Simulation summary

r2SCAN run on a-InGaZnO₄ (cooling rate 270 K/ps), Zn atom (bonded to 4 O; 2.45 Å from the defect) at interstitial H (charge -1; as a hydroxyl; nearest metals Ga at 2.3 Å, Ga at 2.3 Å, Zn at 2.4 Å, Zn at 2.5 Å and In at 3.2 Å) (remark: such values missed their lab check; a learned potential made the glass; metals trap two of the electrons, and in HSE06 such forms are almost never as stable as charge +1; includes a lasting rearrangement of the glass) finished: C_Q (e²qQ/h) of ⁶⁷Zn = 42.4 MHz, asymmetry η_Q of the quadrupole coupling tensor = 0.42
transition-state theory on r2SCAN+rVV10 run on amorphous Al2O3 with 7.2 OH per nm², reaction O-H* + MoCl5 → O-MoCl4* + HCl at a full inhibitor layer of hexafluoroacetylacetone (enol) (bound by Hhfac + OH* → C5HO2F6* + H2O; 2.7 per nm²), less one molecule per cell,, 1.11 nm² cell, gas at 10 Pa (remark: not checked against measurements; one patch of a glass that a learned potential made; the slab has a lower form; with estimated vibrations) finished: Arrhenius activation energy referenced to the adsorbed state at 400 °C = 0.62 eV, log10 of the forward prefactor in s⁻¹ at 400 °C, with the adsorbed state as the initial state = 13.2, log k (base 10, k in s⁻¹) for the surface reaction from the adsorbed state at 400 °C = 8.6, log10 γ (γ = reaction probability per collision) at 400 °C = -3.6